Computed values

cubic iridium (Fm-3m), (111) cleavage through a layer of substitutional Os on Ir sites, Os areal density 3.91 nm⁻², i.e. 1 per 4 in-plane primitive cells, uncharged cell, interlayer spacing 2.22 Å at the cut by RPBE on rescaled r2SCAN geometries (remark: the same calculation in r2SCAN missed its lab check) -> segregation energy per Os atom from the bulk to the relaxed fracture surface (negative for an embrittler) 0.29 eV, relative change in relaxed work of separation with respect to the pure crystal 4.3 %